MgNaRb₂F₆ (Fm3̄m, no. 225) by DFT-r2SCAN → on-site magnetic moment m_F 0.16 μ_B
IrNi₃La₂P₄ (P4̄m2, no. 115) by DFT-r2SCAN → on-site magnetic moment m_Ir 0.37 μ_B